polar o-phase (Pca21) ZrO2 (110) film with 5 layers of metal ions and vacuum on both sides, polar axis c, bare by r2SCAN+rVV10 (remark: not checked against measurements) → γ_surf (mean of both faces) 1.98 J/m2, energy with respect to the bulk monoclinic (P21/c) phase 951.3 meV per cation, E_rel of the parent crystal (reference: bulk monoclinic P21/c) 34.8 meV per cation, magnitude of the vacuum-level step across the film 0.13 eV
a free-standing (100) film of 8 cation layers cut from polar orthorhombic (Pca21) HfO2, polar axis c, in-plane lattice relaxed, with areas as cut, bare by HSE06 on r2SCAN+rVV10 geometries (remark: not checked against measurements) → γ_surf (mean of both faces) 1.36 J/m2, energy with respect to the bulk monoclinic (P21/c) phase 340.0 meV per cation, E_rel of the parent crystal (reference: bulk monoclinic P21/c) 72.4 meV per cation, magnitude of the vacuum-level step across the film 0.00 eV
free-standing (001) slab of monoclinic (P21/c) Hf0.5Zr0.5O2 with 8 cation layers, Hf and Zr in alternate planes, with 2 H2O taken up on each face per 27 Å² cell by r2SCAN+rVV10 (remark: this method missed its lab check) → γ_surf (mean of both faces, relative to the crystal and free H2O at 0 K) -0.05 J/m2, integral adsorption energy per H2O, starting from the uncovered film (negative for exothermic uptake) -1.641 eV